Calculations on an O atom (neighbours Ga at 1.88 Å (which has 4 O), Zn at 1.97 Å (4 O), In at 2.05 Å (5 O); 2.72 Å from the defect) at an O vacancy (charge 0; the missing O was bonded to 1 In and 2 Ga; nearest metals Ga at 1.5 Å, In at 1.9 Å, Ga at 2.2 Å, Ga at 3.4 Å and Ga at 3.5 Å) in amorphous In-Ga-Zn oxide (In:Ga:Zn = 3:2:1) with r²SCAN with half a core hole (remark: such values missed their lab check; a learned potential made the glass) yield a shift in the O K-edge absorption threshold with respect to the same atom without the defect of -0.03 eV and a ΔE_centroid (O K-edge XAS, relative to the same atom without the defect) of -0.18 eV.
With r²SCAN with half a core hole, we obtain for an O atom (of a hydroxyl; neighbours In at 2.18 Å (which has 5 O), In at 2.26 Å (5 O), In at 2.28 Å (5 O); H at 0.999 Å; 1.0 Å from the defect) at interstitial H (charge +1; as a hydroxyl; nearest metals In at 2.5 Å, In at 2.5 Å, Zn at 2.6 Å, In at 2.7 Å and In at 2.7 Å) in amorphous InGaZnO4 of low density (4.75 g/cm³) (remark: such values missed their lab check; a learned potential made the glass) a shift in the O K-edge absorption threshold with respect to the same atom without the defect of 1.97 eV and a ΔE_centroid (O K-edge XAS, relative to the same atom without the defect) of 1.65 eV.